Compound	Space group	Functional	Remark	Result	lab value
orthorhombic Nd2S3(101) covered by hexagonal CrSb(10-10)	-	r2SCAN+rVV10	this method failed a lab check: work of separation	work of separation 0.566 J/m²	-
orthorhombic NiSi(001) covered by orthorhombic HfGe2(010)	-	r2SCAN+rVV10	-	work of separation 2.90 J/m²; shortest distance across 2.43 Å; contact potential -0.770 eV	-
Fm-3m NbN(100) on Pm-3m LaAlO3(110)	-	r2SCAN+rVV10	this method failed a lab check: work of separation	work of separation 1.65 J/m²	-
cubic TaN(100) covered by cubic LaMg3(110)	-	r2SCAN+rVV10	-	work of separation 2.14 J/m²; shortest distance across 2.16 Å; contact potential 0.688 eV	-
Fm-3m Al(111) on F-43m GaP(111)A, fit 4	-	r2SCAN+rVV10 with HSE06 band edges	this method failed a lab check: a barrier's change between two metals on one substrate	electron barrier 1.36 eV; hole barrier 0.849 eV	Al on GaP: Schottky barrier for electrons 1.07 eV (300 K, n-type), Schottky barrier for holes 1.17 eV (interface Fermi level relative to valence band maximum)
Fm-3m Al(100) on P63/m Nb3Te4(10-10)	-	r2SCAN+rVV10	-	work of separation 1.40 J/m²; shortest distance across 2.69 Å	-
ScPO4(100)–Pd(001) interface	-	r2SCAN+rVV10 with HSE06 band edges	-	electron barrier 2.67 eV	-
interface between Be and ZnTe(001)	-	r2SCAN with HSE06 band edges	this method failed a lab check: a barrier's change between two contacts on one III–V crystal; this method failed a lab check: a barrier's change between two nitrides or other such compounds on Si or Ge	electron barrier 1.33 eV; hole barrier 0.625 eV	-
tetragonal SrO2(001) covered by orthorhombic Bi2TeO6(010)	-	r2SCAN+rVV10	-	work of separation 0.777 J/m²; shortest distance across 2.38 Å; interface dipole 2.19 eV	-
tetragonal BaO2(110)/trigonal Ag2BaS2(10-11) heterostructure, fit 2	-	r2SCAN+rVV10 with HSE06 band edges	-	valence offset (film less substrate) -0.912 eV; conduction offset (film less substrate) 0.958 eV	-
Nb/a-HfO2 stack	-	r2SCAN	a learned potential made the glass; this method failed a lab check: effective work function on HfO₂	effective work function 3.74 eV	-
tetragonal Cu2HgSiTe4(001) covered by tetragonal SrS2(001)	-	r2SCAN+rVV10	-	work of separation 0.635 J/m²; shortest distance across 2.22 Å; interface dipole 0.165 eV	-
Pd1 Sn6 Sr2	Cmce	PBEsol	-	bulk modulus 52 GPa	-
cubic Lu2O3(110) covered by tetragonal CuBS2(101)	-	r2SCAN+rVV10	-	work of separation 1.44 J/m²; shortest distance across 1.33 Å; interface dipole 2.27 eV	-
cubic CrN(100) covered by tetragonal AlInP2(100) [zincblende (110)]	-	r2SCAN+rVV10	-	work of separation 1.10 J/m²; shortest distance across 1.94 Å; interface dipole 1.13 eV	-
junction between SrHfO3 and LaScO3, coherently strained to (001)-oriented PbHfO3	-	a dielectric-dependent hybrid+SOC	-	hole barrier from the first layer into the second -0.520 eV; theoretical first layer's gap 6.43 eV; theoretical second layer's gap 6.09 eV	-
Co1 Si2 Ta2	C2/m	r2SCAN	-	smallest cell that fits AlN(0001) within 2% 125 Å²; strain at the best simple match to AlN(0001) 15.5 %	-
hexagonal CdS(10-10)/orthorhombic Cs2S3(110) heterostructure	-	r2SCAN+rVV10 with HSE06 band edges	-	valence offset (film less substrate) -0.842 eV; conduction offset (film less substrate) -1.07 eV	-
cubic Na2Se(110)/tetragonal CuInSe2(110) heterostructure	-	r2SCAN+rVV10 with HSE06 band edges	-	valence offset (film less substrate) -0.983 eV; conduction offset (film less substrate) 1.22 eV	-
interface between PdCoO2 and GaAs(001)	-	r2SCAN with HSE06 band edges	this method failed a lab check: a barrier's change between two contacts on one III–V crystal; this method failed a lab check: a barrier's change between two nitrides or other such compounds on Si or Ge	electron barrier 0.398 eV; hole barrier 0.827 eV	-
Fm-3m NbN(100) on R-3c IrF3(11-20)	-	r2SCAN+rVV10	-	shortest distance across 2.00 Å	-
tetragonal PbBrF(001) covered by trigonal Ti2O(10-10)	-	r2SCAN+rVV10	-	shortest distance across 2.56 Å; interface dipole -0.992 eV	-
tetragonal ZrO2(101)/hexagonal Sr3GaN3(0001) heterostructure	-	r2SCAN+rVV10 with HSE06 band edges	-	valence offset (film less substrate) -1.85 eV; conduction offset (film less substrate) 2.42 eV	-
cubic SrSe(100)/tetragonal Ba2HfS4(001) heterostructure	-	r2SCAN+rVV10 with HSE06 band edges	-	valence offset (film less substrate) 0.155 eV; conduction offset (film less substrate) 1.47 eV	-